Calculated properties

WC gives TiMoSi4 (No. 123) a D(E) averaged from about 0.2 eV below to about 0.2 eV above E_F of 0.335 states/eV per atom.
HSE06 gives InYO2 (P63/mmc) (on the lattice of InBiO2) a D(E) averaged from about 0.2 eV below to about 0.2 eV above E_F of 0.144 states/eV per atom.